Formula; Symmetry; Case; Theory; Remark; Result
Ca3CrN3; Cmcm; (001) slab, 10.0 Å film; LDA; -; work function 2.34 eV
ZrMo2O8 (zirconium molybdate); P-3m1; -; r²SCAN+D3(BJ); doubtful: two programs disagree under rev-vdW-DF2; "elastic constant C11 85.27 GPa; elastic constant C12 109.2 GPa; elastic constant C44 -13.36 GPa"
Hf3ZrN; Pm-3m; -; SevenNet-0 (machine-learned potential); -; volume 19.0 Å³ per atom
ordered Mg0.125Cd0.875Te; Fmm2; neutral Te vacancy (site 3 of 4), 32-atom cell; r²SCAN+rVV10; -; "calculated widest gap near the Fermi level 1.673 eV; calculated gap between filled and empty levels 1.673 eV"
ordered In0.8Ga0.2P0.2Sb0.8; Cm; -; WC; doubtful: the k-points may have missed a band edge, or a crossing of bands; calculated gap between filled and empty levels 0.125 eV
Ga2Al5N7; Imm2; -; LDA; -; "calculated widest gap near the Fermi level 3.085 eV; calculated gap between filled and empty levels 3.085 eV"
Ni3Zn; I4/mmm; neutral Zn vacancy, 32-atom cell; r²SCAN; -; "density of states within about 0.4 eV of the Fermi level 0.839 states/eV per atom; spin polarisation near the Fermi level -54.95 %; net spin moment of the cell 10.86 μB; largest spin moment on one atom 0.599 μB"
ordered Cu2Zn0.5Hg0.5SnSe2Te2; Amm2; -; MACE-MPA-0 (machine-learned potential); -; bulk modulus 46 GPa
Rb2LiAlF6; P-3m1; (11-20) slab, 11.7 Å film; HSE06; -; "mean distance to the nearest neighbour 2.009 Å; distance between the film's outermost nuclei 11.17 Å; shortest distance between two atoms 1.804 Å"
SrSiV2O8; P-3; (10-10) slab, 9.2 Å film; WC; -; electron affinity 5.55 eV
BaSc2As2; I4/mmm; -; PET-OMat-S (machine-learned potential); -; "shear modulus (Hill average) 20.03 GPa; Young's modulus (Hill average) 51.28 GPa; elastic constant C11 73.77 GPa; elastic constant C12 23.56 GPa; elastic constant C13 23.08 GPa; elastic constant C33 63.55 GPa"
PtPd3Bi8; R-3; (0001) slab, 7.8 Å film; HSE06; doubtful; density of states within about 0.2 eV of the Fermi level 0.368 states/eV per atom
Sc4PdNi3; R-3m; -; PBEsol; -; bulk modulus 121 GPa
NbPd4; I4/m; (100) slab, 12.5 Å film; vdW-DF3-opt2; -; work function 4.78 eV
scheelite lithium lutetium fluoride; -; (101) slab, 9.2 Å film; HISS+SOC; doubtful: it includes the strain energy of another functional's geometry; surface energy 1.08 J/m²
LaIr2SnSb; P4/nmm; (100) slab, 6.6 Å film; r²SCAN; -; density of states within about 0.2 eV of the Fermi level 0.717 states/eV per atom
Au3In; Pm-3m; neutral interstitial C atom, 32-atom cell, Au-rich; r²SCAN+SOC; doubtful; defect formation energy 3.72 eV
LiCu2TaSe2S2; P2; -; PBEsol; -; "transverse speed of sound in a polycrystal 1.708 km/s; elastic Debye temperature 198.4 K"
Na2MnSiO4 (sodium manganese silicate); Pc; Sr replacing Na (site 1 of 2), 1 in 8; HSE06; doubtful: the moment doesn't fit the electron count, so bands are partly filled on this k-mesh; "calculated widest gap near the Fermi level 3.099 eV; calculated gap between filled and empty levels 0.000 eV; net spin moment of the cell 20.75 μB; largest spin moment on one atom 4.535 μB"
Ba2ZnAsSb; P21/m; -; HSE06; doubtful: it includes the strain energy of another functional's geometry; energy of formation -1.05 eV per atom
TiMo3; Fm-3m; -; MVS; -; density of states within about 0.4 eV of the Fermi level 0.799 states/eV per atom
MgPb4S4Se; Imm2; (100) surface, 6.1 Å film; LDA; -; surface energy 0.86 J/m²
Cd5SeS2Te2; Cm; -; SevenNet-l3i5+D3(BJ) (machine-learned potential); -; energy of formation -0.51 eV per atom
ordered Hf0.5Ti0.5F3; Fm-3m; La replacing Hf, 1 in 4; r²SCAN; doubtful: the run may have ended in a false, metastable or unconverged electronic or spin state; density of states within about 0.4 eV of the Fermi level 0.251 states/eV per atom